Simulation summary

| compound | system | method | remark | result |
|---|---|---|---|---|
| one Mn atom on free-standing monolayer h-BN with a four-atom hole (one N and its three neighbours) whose 6 rim atoms each carry one H | where it lands | r2SCAN+rVV10 | - | shortest Mn–H interatomic distance 3.32 angstrom |
| HCOO adsorbate on Ir(211) predosed with 1.6 hfac per square nanometre | 1.82 nm² cell, hfac: hexafluoroacetylacetonate | r2SCAN+rVV10//rev-vdW-DF2 | the same calculation in rev-vdW-DF2 missed its lab check on clean surfaces; the clean surface's cell may differ in width | ΔE_ads relative to the clean surface (positive = weaker adsorption) -0.06 eV |